DFT results

crystal  space group  functional  remark  average distance an electron travels between collisions at 300 K [nm]
fcc Ir  Fm$\bar{3}$m, No. 225  DFT (r2SCAN)  -  8.481
rock-salt ScS  Fm-3m  DFT (PBEsol)  -  3.131
hexagonal HfNbN$_2$  P$\bar{6}$m2, No. 187  DFT (PBEsol)  doubtful  5.051
cubic TiW$_7$  Im$\bar{3}$m, No. 229  DFT (r2SCAN)  -  24.39